OFR2 gives PbSn2ZnTe4 in C2/m a DOS within ~0.2 eV of EF of 0.134 states/eV per atom.

r²SCAN+D3(BJ) predicts that Zr2S3Se in P-3m1 has a conduction-band effective mass of 0.52 mₑ.

PET-MAD-S 1.6 (machine-learned potential) predicts that CaZn3O4 in R3m (remark: doubtful: the cell is unstable against strain in DFT) has a single-crystal elastic constant C11 of 156.8 GPa, a single-crystal elastic constant C12 of 121.1 GPa, a single-crystal elastic constant C13 of 80.94 GPa, a single-crystal elastic constant C33 of 213.7 GPa and a single-crystal elastic constant C44 of -66.93 GPa.

PET-OMAD-S+D3(BJ) (machine-learned potential) predicts that HgZn3S2Te2 in R3m has a wavenumber of the lowest-lying optical phonon at the Brillouin zone centre (negative if imaginary) of 15.30 cm-1.

HSEsol predicts that Ta3Nb2W in Cmmm has a computed energy band gap of 0.00 eV.

r²SCAN+D3(BJ)-ATM predicts that Ba3TiSn2O9 in P-3m1 has a formation enthalpy of -2.83 eV/atom.

hybrid DFT (HSE06) gives Hf2CO in P4/nmm (on the lattice of Hf2CN) a computed energy band gap of 0.00 eV.

DFT (r2SCAN) predicts that Sc2InC in R3m has a wavenumber of the lowest-lying optical phonon at the Brillouin zone centre (negative if imaginary) of 75.86 cm-1.